Computed values

| Compound | Space group | Case | Theory | Remark | Result |
|---|---|---|---|---|---|
| tetragonal InBi | P42/mnm, no. 136 | - | HSE | - | enthalpy of formation 0.0 eV atom⁻¹ |
| orthorhombic Ti4Co | Ibam, no. 72 | - | r²SCAN | - | N(E) within ~0.2 eV of EF 1.101 states/eV per atom |
| cubic Sc4As3P | Pm-3m, no. 221 | - | TM | - | volume per atom 20 Å3/atom |
| orthorhombic MnCo3Pd | Imm2, no. 44 | -3.6% isotropic strain within the (010) plane | GGA-PBEsol | doubtful | volume per atom 11 Å3/atom |